Simulation summary

Ru(0001) with a quarter monolayer of atomic oxygen adsorbed at hcp hollows in a (2×2) arrangement, C atom (bonded to H, N and 2 C; one of 2 alike) of intact adsorbed SiH3(NiPr2), adsorbed at an areal density of 0.99/nm² by r2SCAN ΔSCF on r2SCAN+rVV10 geometries (remark: its lab check passed, but had no case like this; at best metastable, as a reacted form is lower; the hole is probably overscreened in this small cell) -> C 1s core-level binding energy (CLBE, Fermi-level reference, aligned to one measured peak) 285.71 eV
non-crystalline Al₂O₃ carrying 7.2 fluorine atoms per nm² of surface, C atom (bonded to 3 H and Ga, and to Al of the surface) of intact adsorbed GaMe3, adsorbed at an areal density of 0.90/nm² by r2SCAN ΔSCF on r2SCAN+rVV10 geometries (remark: its lab check passed, but had no case like this; one small patch, and a learned potential made the glass; the surface is metastable, as it has a lower form; at best metastable, as a reacted form is lower; a bond of the surface opens) -> C 1s XPS binding energy referred to the vacuum level of the surface before adsorption and calibrated to a single measured peak 290.71 eV
clean Mo(110) surface, C atom (bonded to 3 H and Al) of intact adsorbed AlMe2(OiPr), adsorbed at an areal density of 0.89/nm² by RPBE ΔSCF on r2SCAN+rVV10 geometries (remark: its lab check passed, but had no case like this; at best metastable, as a reacted form is lower) -> C 1s core-level binding energy (CLBE, Fermi-level reference, aligned to one measured peak) 283.54 eV
bare TiN(100) surface, C atom (bonded to 3 H and C) of intact adsorbed HexSH, adsorbed at an areal density of 0.86/nm² by PBEsol ΔSCF on r2SCAN+rVV10 geometries (remark: its lab check passed, but had no case like this; the hole is probably overscreened in this small cell) -> C 1s core-level binding energy (CLBE, Fermi-level reference, aligned to one measured peak) 286.00 eV
hydroxyl-terminated wurtzite ZnO(0001) with bridging OH at a surface density of 5.6 nm⁻², C atom (in C2H6GaO; bonded to 3 H and C) of the adsorbed product of the step O-GaEt2* + H2O → O-GaEt(OH)* + C2H6 (earlier: GaEt3 binds at O-H and loses Et as C2H6), adsorbed at an areal density of 0.92/nm² by HSE06 ΔSCF on r2SCAN+rVV10 geometries (remark: its lab check passed, but had no case like this; the slab has an unscreened polarization field; the slab's own field lowers the top's lines by roughly 0.2 eV against the substrate's; the product may have lower forms) -> C 1s XPS binding energy referred to the vacuum level of the surface before adsorption and calibrated to a single measured peak 288.56 eV
bare (001) surface of C54-TiSi₂, C atom (in C4H10Ga; bonded to 2 H, C and Ga) of reacted GaEt3 (split into C4H10Ga (on Si and Ti) and C2H5 (on Si and Ti)), adsorbed at an areal density of 0.64/nm² by PBEsol ΔSCF on r2SCAN+rVV10 geometries (remark: its lab check passed, but had no case like this; the thin slab distorts; the surface is metastable, as it has a lower form; other products may be lower) -> C 1s core-level binding energy (CLBE, Fermi-level reference, aligned to one measured peak) 284.63 eV
α-cristobalite SiO₂(101) surface with 4.9 OCH₃ groups per nm², surface C atom (bonded to 3 H and O; level with the surface's top heavy atom; one of 8 alike) by r2SCAN ΔSCF on r2SCAN+rVV10 geometries (remark: its lab check passed, but had no case like this) -> carbon 1s ionisation energy referred to the vacuum level and calibrated against one measured line 291.12 eV
HfO₂(1̄11) (monoclinic, hydroxylated, 2.3 terminal OH nm⁻² + 2.3 bridging OH nm⁻²), C atom (in C12H27HfO3; bonded to 3 H and C; one of 9 alike) of the adsorbed product of the step O-H* + Hf(OtBu)4 → O-Hf(OtBu)3* + tBuOH, adsorbed at an areal density of 0.76/nm² by r2SCAN ΔSCF on r2SCAN+rVV10 geometries (remark: its lab check passed, but had no case like this; the product may have lower forms) -> C 1s XPS binding energy referred to the vacuum level of the surface before adsorption and calibrated to a single measured peak 290.21 eV
bare RuAl(110) surface, C atom (in C5CrO5; bonded to O and Cr, and to 2 Ru and Al of the surface; one of 2 alike) of reacted Cr(CO)6 (split into C5CrO5 (on Al and Ru) and CO (on Al and Ru)), adsorbed at an areal density of 1.00/nm² by PBEsol ΔSCF on r2SCAN+rVV10 geometries (remark: its lab check passed, but had no case like this; other products may be lower) -> C 1s core-level binding energy (CLBE, Fermi-level reference, aligned to one measured peak) 285.23 eV
a-InGaZnO₄ functionalized with OH at 6.9 groups/nm², C atom (bonded to H and 2 O) of intact adsorbed HCOOH, adsorbed at an areal density of 0.86/nm² by PBEsol ΔSCF on r2SCAN+rVV10 geometries (remark: its lab check passed, but had no case like this; one small patch, and a learned potential made the glass; the surface is metastable, as it has a lower form; less sure, as electrons probably drifted into a level that the hole pulls down) -> C 1s XPS binding energy referred to the vacuum level of the surface before adsorption and calibrated to a single measured peak 293.69 eV
amorphous Si₃N₄ surface with 4.3 NH₂ and 4.3 NH groups per nm², C atom (in C2H4; bonded to 2 H and C, and to Si of the surface) of reacted C2H4 (inserted into a surface Si-N bond), adsorbed at an areal density of 0.86/nm² by r2SCAN ΔSCF on r2SCAN+rVV10 geometries (remark: its lab check passed, but had no case like this; one small patch, and a learned potential made the glass; the surface is metastable, as it has a lower form; other products may be lower) -> C 1s XPS binding energy referred to the vacuum level of the surface before adsorption and calibrated to a single measured peak 287.92 eV
clean CoSi₂(111) surface with Si–Co–Si trilayer termination, C atom (bonded to F and 2 C; one of 2 alike) of intact adsorbed hexafluorobutadiene, adsorbed at an areal density of 0.91/nm² by PBEsol ΔSCF on r2SCAN+rVV10 geometries (remark: its lab check passed, but had no case like this; at best metastable, as a reacted form is lower) -> C 1s core-level binding energy (CLBE, Fermi-level reference, aligned to one measured peak) 286.22 eV
clean (010)-oriented NiSi surface (Pnma convention, b shorter than a and c), C atom (bonded to O and Co, and to Ni of the surface) of intact adsorbed CoCp(CO)2, adsorbed at an areal density of 0.89/nm² by r2SCAN ΔSCF on r2SCAN+rVV10 geometries (remark: its lab check passed, but had no case like this; the thin slab distorts; the surface is metastable, as it has a lower form; partly dissociated, with a bond stretched by over 18%; a bond of the surface opens) -> C 1s core-level binding energy (CLBE, Fermi-level reference, aligned to one measured peak) 285.84 eV
clean Al(111) surface, C atom (in C8H10O2Ru; bonded to 3 H and C; one of 2 alike) of the adsorbed product of the step Ru(dmbd)(CO)3 → Ru(dmbd)(CO)2* + CO* (dmbd = 2,3-dimethylbutadiene), adsorbed at an areal density of 0.91/nm² by PBEsol ΔSCF on r2SCAN+rVV10 geometries (remark: its lab check passed, but had no case like this; the product may have lower forms) -> C 1s core-level binding energy (CLBE, Fermi-level reference, aligned to one measured peak) 285.10 eV
AlN(0001) surface with three F atoms per four surface Al atoms, C atom (in C2H6Al; bonded to 3 H and Al, and to Al of the surface) of reacted AlMe2Cl (split into C2H6Al (on Al and F) and Cl (on Al)), adsorbed at an areal density of 1.00/nm² by r2SCAN ΔSCF on r2SCAN+rVV10 geometries (remark: its lab check passed, but had no case like this; the slab has an unscreened polarization field; the slab's own field lowers the top's lines by roughly 0.55 eV against the substrate's; other products may be lower) -> C 1s XPS binding energy referred to the vacuum level of the surface before adsorption and calibrated to a single measured peak 290.40 eV
gaseous trimethylaluminium dimer (Al2Me6), C atom (bonded to 3 H and 2 Al; one of 2 alike), in the isolated-molecule limit by PBEsol ΔSCF on r2SCAN+rVV10 geometries (remark: its lab check passed, but lacked some of these elements) -> carbon 1s ionisation energy referred to the vacuum level and calibrated against one measured line 290.21 eV, C 1s XPS peak shift in binding energy, referenced to C with 4 bonded H neighbours in CH₄ vapour -0.63 eV
clean Ir(111) surface, C atom (in C2H6ClSi; bonded to 3 H and Si; one of 2 alike) of reacted SiMe2Cl2 (split into C2H6ClSi (on Ir) and Cl (on Ir)), adsorbed at an areal density of 0.98/nm² by r2SCAN ΔSCF on r2SCAN+rVV10 geometries (remark: its lab check passed, but had no case like this; other products may be lower) -> C 1s core-level binding energy (CLBE, Fermi-level reference, aligned to one measured peak) 283.41 eV
gaseous diethyl sulfide (Et2S), C atom (bonded to 2 H, C and S; one of 2 alike), in the isolated-molecule limit by PBEsol ΔSCF on r2SCAN+rVV10 geometries -> carbon 1s ionisation energy referred to the vacuum level and calibrated against one measured line 291.12 eV, C 1s XPS peak shift in binding energy, referenced to C with 4 bonded H neighbours in CH₄ vapour 0.28 eV
H:Si₀.₅Ge₀.₅(100)-(2×1) with both atoms of every dimer singly H-terminated, C atom (in C4H10Al; bonded to 3 H and C; one of 2 alike) of reacted AlEt3 (split into C4H10Al (on Ge) and C2H5 (on Si)), adsorbed at an areal density of 0.82/nm² by PBEsol ΔSCF on r2SCAN+rVV10 geometries (remark: its lab check passed, but had no case like this; one random arrangement of the alloy; other products may be lower) -> C 1s XPS binding energy referred to the vacuum level of the surface before adsorption and calibrated to a single measured peak 289.47 eV
gaseous butylamine (BuNH2), C atom (bonded to 2 H, N and C), in the isolated-molecule limit by RPBE ΔSCF on r2SCAN+rVV10 geometries -> carbon 1s ionisation energy referred to the vacuum level and calibrated against one measured line 291.20 eV, C 1s XPS peak shift in binding energy, referenced to C with 4 bonded H neighbours in CH₄ vapour 0.36 eV
hydroxylated monoclinic ZrO₂(1̄11) surface (4.5 bridging OH/nm²), C atom (in C3H5O2; bonded to 2 O and C) of reacted EtCOOH (split into C3H5O2 (on Zr) and H (on O)), adsorbed at an areal density of 0.75/nm² by PBEsol ΔSCF on r2SCAN+rVV10 geometries (remark: its lab check passed, but had no case like this; other products may be lower; less sure, as electrons probably drifted into a level that the hole pulls down) -> C 1s XPS binding energy referred to the vacuum level of the surface before adsorption and calibrated to a single measured peak 293.02 eV
bare Si(100) p(2×2) surface with tilted dimers, C atom (in CH3; bonded to 3 H, and to Si of the surface) of reacted AlMeCl2 (split into AlCl2 (on Si) and CH3 (on Si)), adsorbed at an areal density of 0.85/nm² by HSE06 ΔSCF on r2SCAN+rVV10 geometries (remark: its lab check passed, but had no case like this; other products may be lower) -> C 1s XPS binding energy referred to the vacuum level of the surface before adsorption and calibrated to a single measured peak 288.84 eV
gaseous (1,5-cyclooctadiene)dimethylplatinum (PtMe2(cod)), C atom (bonded to 2 H and 2 C; one of 4 alike), in the isolated-molecule limit by r2SCAN ΔSCF on r2SCAN+rVV10 geometries (remark: its lab check passed, but lacked some of these elements) -> carbon 1s ionisation energy referred to the vacuum level and calibrated against one measured line 290.64 eV, C 1s XPS peak shift in binding energy, referenced to C with 4 bonded H neighbours in CH₄ vapour -0.21 eV, C 1s CLS in the initial-state approximation, relative to C bonded to 4 H in an isolated CH₄ molecule 0.92 eV, C 1s core-level shift minus its initial-state part, relative to C bonded to 4 H in gas-phase CH₄ -1.13 eV